alpha-TeO2 (space group P41212), Re on Te's site
functional: HSE06
remark: this charge state isn't settled
distance from the Re atom to its nearest neighbour, O (charge 0): 1.86 Å
displacement of the Re atom from the lattice site (charge 0): 0.22 Å
distance from the Re atom to its nearest neighbour, O (charge -1): 1.70 Å
displacement of the Re atom from the lattice site (charge -1): 0.47 Å
distance from the Re atom to its nearest neighbour, O (charge -3): 1.71 Å
displacement of the Re atom from the lattice site (charge -3): 0.57 Å

YAG (Y₃Al₅O₁₂) (space group Ia-3d, #230), substitutional Re on the Al site, at the 16a Wyckoff position with 6 O nearest neighbours, average distance 1.92 Å
functional: HSE06
distance from the Re atom to its nearest neighbour, O (charge +1): 2.01 Å
displacement of the Re atom from the lattice site (charge +1): 0.00 Å
distance from the Re atom to its nearest neighbour, O (charge 0): 2.03 Å
displacement of the Re atom from the lattice site (charge 0): 0.00 Å
distance from the Re atom to its nearest neighbour, O (charge -1): 2.08 Å
displacement of the Re atom from the lattice site (charge -1): 0.24 Å